vanadium- and nitrogen-doped tetragonal HfO2 (space group P42/nmc) with V on 12.5% of the cation sites and N on 6.25% of the anion sites, σ = 0, single SQS configuration, Hf28V4O60N4
functional: r2SCAN+rVV10
remark: the tetragonal cell is distorted, and is tetragonal only on average
average Born effective charge of V: 4.87 e
average Born effective charge of Hf: 5.35 e
average Born effective charge of O: -2.65 e
average Born effective charge of N: -2.52 e